| Crystal | Case | Method | Remark | Bader charge of the reacting Ru atom at the transition state [e] | Bader charge of the reacting O atom at the transition state [e] | Bader charge of the reacting C atom at the transition state [e] | Bader charge of the reacting H atom at the transition state [e] |
|---|---|---|---|---|---|---|---|
| disordered RuO2 layer on Ru(0001), with 3.8 OH per nm² (a model of ruthenium's native oxide) | reaction RuCp2 → C10H9Ru* + H* (by C-H scission; RuCp2 = bis(cyclopentadienyl)ruthenium), lateral cell area: 1.57 nm² | r2SCAN+rVV10 | one patch of a glass that a learned potential made | 1.19 | -1.00 | -0.37 | 0.45 |